Calculated properties

Calculations on an O atom (bonded to 1 In, 1 Ga and 1 Zn; 3.81 Å from the defect) at interstitial H (charge +1; as a hydroxyl; nearest metals Zn at 2.3 Å, Zn at 2.6 Å, Zn at 2.6 Å, Zn at 2.7 Å and Ga at 2.8 Å) in amorphous InGaZnO4 with r2SCAN (remark: such values missed their lab check; a learned potential made the glass) yield a quadrupole coupling C_Q of ¹⁷O of 2.92 MHz and a field-gradient asymmetry η of 0.55.